DFT results

Compound, Symmetry, System, Method, Remark, Result
Ge₂O₆Ti, Pbcn, "neutral oxygen vacancy, μ_O at the O-rich limit", r2SCAN meta-GGA, -, formation enthalpy 4.7 eV
Sc3CO2, C2/m, -, DFT (PBEsol), -, magnetic moment 0.0 Bohr magnetons per atom
Mo₂O₁₁Ta₂, C2/m, -, G0W0@r2SCAN (with r2SCAN's spin-orbit coupling added), -, theoretical Eg^dir (G0W0+SOC) 3.89 eV; smallest vertical gap minus band gap by single-shot GW including spin-orbit effects 0.85 eV
GdAg24InAl6F48, P-1, -, r2SCANh, -, enthalpy of formation -2.3 eV atom⁻¹
KSc₃Te₄, R3̄m, -, r2SCAN+rVV10, -, magnetic moment 0.0 Bohr magnetons per atom
Zn3SeS2, Cc, interstitial H, "r2SCAN, against HSE06's band edges", -, "donor energy level below the bottom of the conduction band 1.10 eV; ionization energy of the deepest defect level, measured from the nearer band edge 1.10 eV; acceptor level above the VBM 1.88 eV; formation energy of H_i⁺ at the VBM 0.57 eV"
CdLa₃P₃Te, R3m, -, r2SCAN meta-GGA, -, modulus of rigidity 26 GPa; Young's modulus 70 GPa
Mg₂₃Tb₆, Fm3̄m, -, r2SCAN meta-GGA, 4f moments left out, magnetic moment 0.0 Bohr magnetons per atom
SbTa₂Ti, P4/nmm, -, r2SCAN meta-GGA, -, modulus of rigidity 23 GPa; Young's modulus 60 GPa
ordered Sr₀.₅Ca₀.₅F₂, P4/mmm, -, r2SCAN meta-GGA, -, crystallographic density Dx 3.81 g/cm3; E_hull (compound itself excluded from the hull) 16 meV per atom; crystal binding energy relative to isolated atoms 5.46 eV atom⁻¹
(203) Ir₈K₁₅O₃₀Sc₇ surface, C2/m, -, r2SCAN meta-GGA, perhaps lowered by a distortion, surface energy 1.0 J/m^2
BInO₂, P4₁, -, r2SCAN meta-GGA, -, bulk modulus B0 23 GPa
Ag₃As₂O₇, P2₁/c, -, r2SCAN meta-GGA, -, largest atomic magnetic moment 0.26 μB; saturation magnetic polarisation Js 0.07 T; abs(P(EF)) 98 %; min(E_non-FM) − EFM 8 meV per magnetic atom
La₃LiO₁₂Sb₂SrZn, Pc, -, r2SCAN meta-GGA, -, V/N 13 Å³/atom
IrO₂ (iridium(IV) oxide), Pa3̄, neutral oxygen vacancy, r2SCAN meta-GGA, -, vacancy-induced Δμ_tot -1.95 μB
(111) CoCuGe₂La₂N₂ surface, P4̄m2, -, RPBE, -, adsorption energy of atomic nitrogen at the GGA-RPBE level 0.11 eV
InAl2N3, P61, -, r2SCAN meta-GGA, -, enthalpy of formation -1.1 eV atom⁻¹
MgZn3TeS3, Cmc21, -, r2SCAN+rVV10, -, magnetic moment 0.0 Bohr magnetons per atom
SnTe₅, P2/m, -, r2SCAN+rVV10, -, crystallographic density Dx 6.51 g/cm3; E_hull (compound itself excluded from the hull) 42 meV per atom; crystal binding energy relative to isolated atoms 2.72 eV atom⁻¹; DOS at EF 0.40 per eV per atom
(331) alpha-AsRh₂ surface, -, -, r2SCAN+rVV10, -, workfunction 4.8 eV
ScRu3Al2, Cmmm, -, r2SCAN meta-GGA, -, crystallographic density Dx 7.78 g/cm3; E_hull (compound itself excluded from the hull) 9 meV per atom; crystal binding energy relative to isolated atoms 5.67 eV atom⁻¹; DOS at EF 0.83 per eV per atom
V12Ni8GeSi3, R-3m, -, r2SCAN meta-GGA, -, largest atomic magnetic moment 1.26 μB; saturation magnetic polarisation Js 0.79 T; abs(P(EF)) 7 %; min(E_non-FM) − EFM 16 meV per magnetic atom
Al₅As₄LiS₂, Pmc2₁, -, r2SCAN+rVV10, -, enthalpy of formation -0.9 eV atom⁻¹
Cu₆Ga₆Mg, Immm, -, r2SCAN meta-GGA, -, crystallographic density Dx 7.48 g/cm3; E_hull (compound itself excluded from the hull) 25 meV per atom; crystal binding energy relative to isolated atoms 3.37 eV atom⁻¹; DOS at EF 0.29 per eV per atom